First-principles data

Compound & Space group & System & Method & Remark & Electron affinity [eV] & experiment \\
\hline
ordered Zr0.75Ti0.25S2 & - & free-standing 2D crystal & DFT (LDA) & - & 5.83 & - \\
W2SeTe3 & Cm & sheet, 1 layer & DFT-HSE06 & doubtful & 3.34 & - \\
orthorhombic CsCuS & Cmcm, #63 & (100) surface, film thickness 7.9 Å & r²SCAN+SOC & - & 1.98 & - \\
Ge2STe & P21/m & (100) surface, 11.5 Å film & DFT-r2SCAN & - & 3.53 & - \\
ordered Mg0.2Cd0.8Se & - & slab model of the (010) surface, thickness ≈ 9 Å, indexed as {110} in the underlying cubic cell, S substituted for the outermost Se & DFT-HSE06 & - & 3.91 & - \\
Mg2Cd3SeTe4 & R3m & (11-20) surface, 6.8 Å film & DFT-PBEsol & - & 3.76 & - \\
BaTiO3 & C2/m & (001) surface, 12.1 Å film & HISS & - & 1.86 & BaTiO3 (P4mm): electron affinity 3.82 eV \\
monoclinic SrIn2I4 & C2/m, #12 & (100) surface, film thickness 12.2 Å & DFT-r2SCAN & - & 3.10 & - \\
tetragonal NaLiSeO4 & I-4, #82 & (100) surface, film thickness 7.9 Å & DFT-PBEsol & - & 3.64 & - \\
tetragonal VNbO4 & P-42_1m, #113 & (100) surface, film thickness 7.0 Å & DFT-r2SCAN & - & 4.95 & - \\
beta-OsP4 & - & (001) surface, film thickness 11.7 Å & HISS & - & 4.37 & - \\
monoclinic SrLa2SnO6 & P2_1/c, #14 & (001) surface, film thickness 12.0 Å & DFT (LDA) & - & 3.43 & - \\
BaSrZnP2 & Cmc21 & (100) surface, 4.2 Å film & DFT-PBEsol & - & 1.47 & - \\
monoclinic HfTeSe4 & P2/m, #10 & free-standing 2D crystal, N = 3 layers & rVV10 & - & 4.87 & - \\
monoclinic ZnSb2 & P2_1/c, #14 & (100) surface, film thickness 9.8 Å & vdW-DF2 & - & 3.69 & - \\
double perovskite Sr2LuNbO6 & - & (010) surface, film thickness 8.7 Å & DFT-r2SCAN & - & 2.50 & - \\
Ca2WO5 & C2 & (001) surface, 16.1 Å film & BEEF-vdW & - & 2.06 & - \\
tetragonal MgCN2 & I-42d, #122 & (110) surface, film thickness 15.8 Å & HISS & doubtful: the cells may differ in a second way, such as a distortion that only some of them made, so their differences needn't come from the stated change & 1.71 & - \\
orthorhombic BaSrMgAs2 & Cmc2_1, #36 & (100) surface, film thickness 9.0 Å & DFT-r2SCAN & - & 2.59 & - \\
orthorhombic BaSrSi & Pnma, #62 & (100) surface, film thickness 4.2 Å & SG4 & - & 1.89 & - \\
rhombohedral ordered Ga0.75Al0.25As0.75Sb0.25 & R3m, #160 & (11-20) surface, film thickness 4.1 Å & HSEsol & - & 3.53 & - \\
monoclinic ordered Mg0.4Cd0.6Se0.4Te0.6 & Cm, #8 & (010) surface, film thickness 6.7 Å & BEEF-vdW & - & 3.92 & - \\
orthorhombic ordered Hg0.5Zn0.5S0.5Se0.5 & P222_1, #17 & (110) surface, film thickness 12.2 Å & AM05 & - & 4.24 & - \\
SnTeS4 & P2/m & sheet, 1 layer & optPBE-vdW & - & 5.29 & - \\
rhombohedral ordered MgSe0.5Te0.5 & R-3m, #166 & (11-20) surface, film thickness 10.0 Å & DFT-PBEsol & - & 4.26 & - \\
monoclinic HfSnS4 & P2_1/m, #11 & free-standing 2D crystal, 1-layer slab & SCAN & - & 5.21 & - \\
monoclinic CuBiO3 & P2_1/c, #14 & (001) surface, film thickness 12.6 Å & DFT-r2SCAN & - & 4.88 & - \\
tetragonal Rb2CuAuCl2Br4 & I4/mmm, #139 & (100) surface, film thickness 11.1 Å & DFT-PBEsol & - & 5.38 & - \\
Ge9C & Imm2 & (100) surface, 3.8 Å film & WC & - & 4.19 & - \\
tetragonal Zr5Se4 & I4/m, #87 & (001) surface, film thickness 3.6 Å & DFT-PBEsol & - & 3.53 & - \\
rhombohedral PtSSe & R-3m, #166 & free-standing 2D crystal, N = 2 layers & MS1 & - & 4.79 & - \\
tetragonal Ra2TeF2 & I4/mmm, #139 & (100) surface, film thickness 8.9 Å & DFT-PBEsol & - & 1.89 & - \\